{"formula": "tetragonal Mn4VFeAl2", "sg": "P4/mmm", "xc": "WC", "remark": "doubtful: it includes the strain energy of another functional's geometry", "E_mix (ref. Mn2FeAl and Mn2VAl, both Fm-3m) [meV/atom]": -26.03}